DFT results

When Tl3Ca2SbO6 (No. 12) is calculated with r2SCAN meta-GGA, the number of 5p electrons per antimony atom in filled states is 1.1, the occupied Sb 5p band centre relative to the VBM is -4.15 eV, the number of 2p electrons per oxygen atom in filled states is 5.1 and the occupied O 2p band centre relative to the VBM is -2.03 eV.
We ran r2SCAN meta-GGA on SrAgZn2Al (No. 44) and found that its reflectance at a wavelength of 450 nm is 62 %, its reflectance at a wavelength of 550 nm is 73 %, its reflectance at a wavelength of 633 nm is 69 % and its reflectance at a wavelength of 650 nm is 70 %.
When Pd5Ag2Au5 (No. 12) is calculated with r2SCAN meta-GGA, the resistivity–mean free path product along the worst axis is 13.6 ×10⁻¹⁶ Ω m².
We ran r²SCAN+rVV10 on C12H20N14Ni (P-1) and found that its C44 is 14.7 GPa, its C55 is 12.6 GPa, its C66 is 6.2 GPa, its C14 is -5.7 GPa, its C15 is 14.9 GPa and its C16 is 3.2 GPa.
When SbO2 (No. 52) is calculated with r2SCAN meta-GGA, the average electron effective mass is 0.81 m0.
We ran r²SCAN+rVV10 on BiAlS (No. 12) and found that its C11 is 46.0 GPa, its C12 is 0.1 GPa, its C13 is 17.2 GPa, its C22 is 111 GPa, its C23 is 1.4 GPa and its C33 is 26.5 GPa.
When Mg2Ni3O8 (No. 12) is calculated with r²SCAN+SOC, the magnitude of the valence-band spin splitting is 0.00 meV, the spin-splitting parameter α of the valence band is 0.00 eV Å, the conduction-band spin splitting Δc is 0.00 meV and the conduction-band spin-splitting coefficient α is 0.00 eV Å.
When La2Ir4ZnSn3 (No. 115) is calculated with r2SCAN meta-GGA, the atomic volume is 21 A^3/atom.
We ran r2SCAN meta-GGA on LaPd2Zn2 (No. 139) (remark: metallic, and in good metals electrons carry most of the heat) and found that its B/G is 7.11, its longitudinal sound velocity vL is 3.74 km s⁻¹, its transverse speed of sound is 1.29 km s⁻¹, its Debye velocity is 1.46 km s⁻¹, its ΘD is 162 K and its minimum lattice contribution to the thermal conductivity is 0.49 W m⁻¹ K⁻¹.
When KNa4CuO2Te (No. 123) is calculated with r²SCAN shifted to the HSE06 gap, the calculated absorption onset relative to the band gap is 0.17 eV, the photon energy at which the direct absorption coefficient reaches 10 μm⁻¹ is 3.86 eV, the α at 589 nm (direct transitions only) is 0.00 per μm and the ideal solar cell efficiency for a 0.5 μm thick absorber with direct absorption only is 8.9 %.
We ran r2SCAN meta-GGA on Y6As3TeS2 (No. 12) and found that its partial DOS of Y 4d states at EF per eV and Y atom is 0.55, its partial DOS of As 4s states at EF per eV and As atom is 0.004, its partial DOS of As 4p states at EF per eV and As atom is 0.073, its partial DOS of Te 5s states at EF per eV and Te atom is 0.004, its partial DOS of Te 5p states at EF per eV and Te atom is 0.090 and its partial DOS of S 3p states at EF per eV and S atom is 0.064.
When Rb2WBr6 (No. 12) is calculated with r²SCAN+U+rVV10, the magnitude of ms(W) with SOC is 1.36 μB.